DFT results

Crystal; Symmetry; Theory; Result
Hf5TiCN5; Pm; optB88-vdW; electronic density of states near the Fermi level (within about 0.4 eV) 0.314 states/eV per atom
Ni3PtSi6V2; Fmm2, No. 42; optPBE-vdW; "electronic density of states near the Fermi level (within about 0.4 eV) 0.677 states/eV per atom; spin polarization around the Fermi energy 11.07 %; max. atomic spin moment ms 0.253 μ_B"